First-principles data

Compound; Space group; Theory; Result
Na₂Sc₂Te₆Th; C2/m, No. 12; r²SCAN+rVV10 shifted to the HSE06 gap; "zero-frequency electronic refractive index 2.77; ε∞ 7.67; real refractive index (589 nm) 3.38; long-wavelength birefringence 0.313; birefringence (λ = 589 nm) 0.744; direct absorption onset at α = 1 μm⁻¹ 2.30 eV"
K3CuO2; P41212; r²SCAN shifted to the HSE06 gap; "zero-frequency electronic refractive index 1.75; ε∞ 3.05; real refractive index (589 nm) 1.80; long-wavelength birefringence 0.027; birefringence (λ = 589 nm) 0.031; Abbe number 20"
BaBiF₇Zn; P2₁/c, No. 14; r²SCAN shifted to the HSE06 gap + spin-orbit coupling; "zero-frequency electronic refractive index 1.66; ε∞ 2.75; real refractive index (589 nm) 1.68; long-wavelength birefringence 0.027; birefringence (λ = 589 nm) 0.029; Abbe number 44"
Ba2ReF8; C2/m; r²SCAN shifted to the HSE06 gap; "zero-frequency electronic refractive index 1.51; ε∞ 2.28; real refractive index (589 nm) 1.52; long-wavelength birefringence 0.035; birefringence (λ = 589 nm) 0.037; Abbe number 74"
GaNOSn; Pca2₁, No. 29; r²SCAN+rVV10 shifted to the HSE06 gap; "zero-frequency electronic refractive index 2.34; ε∞ 5.45; real refractive index (589 nm) 2.49; long-wavelength birefringence 0.010; birefringence (λ = 589 nm) 0.005; direct absorption onset at α = 1 μm⁻¹ 3.27 eV"
CuSnF6; P-1; r²SCAN shifted to the HSE06 gap; "zero-frequency electronic refractive index 1.47; ε∞ 2.15; real refractive index (589 nm) 1.48; long-wavelength birefringence 0.028; birefringence (λ = 589 nm) 0.031; Abbe number 70"
C₆H₇ClO₃; Pnma, No. 62; r²SCAN+rVV10 shifted to the HSE06 gap; "zero-frequency electronic refractive index 1.74; ε∞ 3.02; real refractive index (589 nm) 1.79; long-wavelength birefringence 0.371; birefringence (λ = 589 nm) 0.431; Abbe number 20"
O₄TaTl; P2/c, No. 13; r²SCAN shifted to the HSE06 gap; "zero-frequency electronic refractive index 2.22; ε∞ 4.95; real refractive index (589 nm) 2.30; long-wavelength birefringence 0.110; birefringence (λ = 589 nm) 0.129; Abbe number 20"
Bi₂O₇Te₂; C2/m, No. 12; r²SCAN shifted to the HSE06 gap; "zero-frequency electronic refractive index 2.17; ε∞ 4.69; real refractive index (589 nm) 2.24; long-wavelength birefringence 0.245; birefringence (λ = 589 nm) 0.279; Abbe number 21"
Ba₃MgO₆Pt; R-3c, No. 167; r²SCAN shifted to the HSE06 gap; "zero-frequency electronic refractive index 2.08; ε∞ 4.31; real refractive index (589 nm) 2.13; long-wavelength birefringence 0.059; birefringence (λ = 589 nm) 0.068; Abbe number 29"
CaCoN; P4/mmm; r²SCAN shifted to the HSE06 gap; "zero-frequency electronic refractive index 4.35; ε∞ 19.0; real refractive index (589 nm) 3.74; long-wavelength birefringence 0.689; birefringence (λ = 589 nm) 3.152; direct absorption onset at α = 1 μm⁻¹ 0.76 eV"
Cl₂CsCu₂I; P2₁/m, No. 11; r²SCAN+rVV10 shifted to the HSE06 gap; "zero-frequency electronic refractive index 1.93; ε∞ 3.72; real refractive index (589 nm) 1.98; long-wavelength birefringence 0.048; birefringence (λ = 589 nm) 0.060; Abbe number 25"
Cl₆ErMgRb; P-31c, No. 163; r²SCAN+rVV10 shifted to the HSE06 gap; "zero-frequency electronic refractive index 1.63; ε∞ 2.66; real refractive index (589 nm) 1.65; long-wavelength birefringence 0.011; birefringence (λ = 589 nm) 0.012; Abbe number 46"
BeF₄Zn; I-4, No. 82; r²SCAN shifted to the HSE06 gap; "zero-frequency electronic refractive index 1.30; ε∞ 1.69; real refractive index (589 nm) 1.31; long-wavelength birefringence 0.004; birefringence (λ = 589 nm) 0.004; Abbe number 100"
BaSrTe₂; R-3m, No. 166; r²SCAN+rVV10 shifted to the HSE06 gap; "zero-frequency electronic refractive index 2.33; ε∞ 5.42; real refractive index (589 nm) 2.51; long-wavelength birefringence 0.005; birefringence (λ = 589 nm) 0.010; direct absorption onset at α = 1 μm⁻¹ 2.93 eV"
F₅KLiTm; P2₁/c, No. 14; r²SCAN shifted to the HSE06 gap; "zero-frequency electronic refractive index 1.45; ε∞ 2.11; real refractive index (589 nm) 1.46; long-wavelength birefringence 0.003; birefringence (λ = 589 nm) 0.003; Abbe number 110"
Br₄I₂K₂Ti; C2/m, No. 12; r²SCAN+rVV10 shifted to the HSE06 gap; "zero-frequency electronic refractive index 2.16; ε∞ 4.65; real refractive index (589 nm) 2.56; long-wavelength birefringence 0.123; birefringence (λ = 589 nm) 0.316; direct absorption onset at α = 1 μm⁻¹ 2.31 eV"
Na₄S₄V; I-42m, No. 121; r²SCAN+rVV10 shifted to the HSE06 gap; "zero-frequency electronic refractive index 1.92; ε∞ 3.70; real refractive index (589 nm) 2.04; long-wavelength birefringence 0.026; birefringence (λ = 589 nm) 0.057; direct absorption onset at α = 1 μm⁻¹ 2.85 eV"
AlAsO₃; R-3, No. 148; r²SCAN+rVV10 shifted to the HSE06 gap; "zero-frequency electronic refractive index 1.83; ε∞ 3.34; real refractive index (589 nm) 1.86; long-wavelength birefringence 0.119; birefringence (λ = 589 nm) 0.128; Abbe number 39"
C18H13BF2N2O3; P-1; r²SCAN+rVV10 shifted to the HSE06 gap; "zero-frequency electronic refractive index 2.10; ε∞ 4.41; real refractive index (589 nm) 3.72; long-wavelength birefringence 0.806; birefringence (λ = 589 nm) 3.380; direct absorption onset at α = 1 μm⁻¹ 2.11 eV"
Cl₄F₂K₂Ru; C2/m, No. 12; r²SCAN shifted to the HSE06 gap; "zero-frequency electronic refractive index 1.81; ε∞ 3.28; real refractive index (589 nm) 1.88; long-wavelength birefringence 0.160; birefringence (λ = 589 nm) 0.185; direct absorption onset at α = 1 μm⁻¹ 3.02 eV"
Na7O2I3; Cmmm; r²SCAN+rVV10 shifted to the HSE06 gap; "zero-frequency electronic refractive index 1.79; ε∞ 3.20; real refractive index (589 nm) 1.84; long-wavelength birefringence 0.010; birefringence (λ = 589 nm) 0.010; Abbe number 21"
Ca₂O₈PaPu; Cmmm, No. 65; r²SCAN shifted to the HSE06 gap; "zero-frequency electronic refractive index 2.11; ε∞ 4.46; real refractive index (589 nm) 2.22; long-wavelength birefringence 0.314; birefringence (λ = 589 nm) 0.390; direct absorption onset at α = 1 μm⁻¹ 2.73 eV"
CdSb2O4; C2/m; r²SCAN+rVV10 shifted to the HSE06 gap; "zero-frequency electronic refractive index 2.17; ε∞ 4.72; real refractive index (589 nm) 2.26; long-wavelength birefringence 0.138; birefringence (λ = 589 nm) 0.163; Abbe number 17"